When Ca2In2NSr2 [I41/amd] is calculated with r2SCAN, the bulk modulus is 42 GPa.
When Li3O4U [I4/mmm] is calculated with r2SCAN, the bulk modulus is 104 GPa.
We ran an optimally tuned hybrid with spin-orbit coupling on Mg2Te3Zn [Cc] and found that its calculated band gap is 3.30 eV.
When Ba2CdAs2 [Cmc21] is calculated with HSE06+D3, the calculated least direct gap is 1.18 eV, the calculated band gap with spin-orbit coupling is 1.12 eV, the density is 5.79 g/cm³ and the energy above competing phases is -49 meV/atom.